First-principles data

According to HSE06, the neutral point defect Hg<sub>i</sub> in rhombohedral CdHg<sub>6</sub>Te<sub>7</sub> [R3m, rhombohedral] (42-atom supercell) (remark: doubtful) has a net spin magnetisation per cell of 0.000 μ_B.
According to PBEsol, the neutral point defect V<sub>Zn</sub> in cubic ZnGaBi [F-43m, cubic] (24-atom supercell, elemental reference states) (remark: doubtful) has an E<sub>form</sub> of -0.05 eV.
According to r2SCAN, the neutral point defect V<sub>La</sub> in orthorhombic LaRu<sub>2</sub>GeN [Cmcm, orthorhombic] (30-atom supercell) has a near-Fermi-level density of states (DOS, window half-width ≈ 0.4 eV) of 0.572 states/eV per atom.
According to r2SCAN, the orthorhombic RuWO<sub>5</sub>(110) surface [Amm2, orthorhombic] (5.4 Å thick film) has a mean nearest-neighbor separation of 1.781 Å, a height difference between the highest and lowest nuclei in the film of 7.077 Å and a closest atom–atom distance of 1.656 Å.
At the r2SCAN level, a neutral Ga vacancy (5-fold site) in La2Au4Ga3Sb [P-4m2] (30-atom cell) shows a near-Fermi-level density of states (DOS, window half-width ≈ 0.4 eV) of 0.469 states/eV per atom.
At the PBEsol level, the orthorhombic Na<sub>4</sub>LiI<sub>5</sub>(100) surface [Immm, orthorhombic] (8.9 Å thick film) shows an ionization energy of 5.71 eV.
At the HISS level, the orthorhombic Ru<sub>2</sub>Ni<sub>3</sub>Al<sub>5</sub>(100) surface [Cmmm, orthorhombic] (6.1 Å thick film) (remark: doubtful: it includes the strain energy of another functional's geometry) shows a surface energy per unit area of 2.34 J/m2.
At the r2SCAN level, tetragonal YRh<sub>4</sub>Si<sub>2</sub> [P4<sub>2</sub>/mnm, tetragonal] shows a unit-cell parameter a of 7.593 Å and a c lattice constant of 3.734 Å.